## a-InGaZnO$_4$ with 6.9 surface OH sites per nm², band of the skeletal bend at N bonded to two C and Si (the higher in wavenumber of 2 such; one mode per cell) at the reacting site before the step O-H* + O-SiH2(NEt2)* → (O)2SiH2* + HNEt2 (earlier: SiH2(NEt2)2 binds at O-H and loses NEt2 as HNEt2), lateral cell size 1.2 nm²
DFT (PBEsol) results
remark: not checked against measurements; one small patch, and a learned potential made the glass; rough, from few k-points
in-plane IR intensity per cell (x + y): 93 km/mol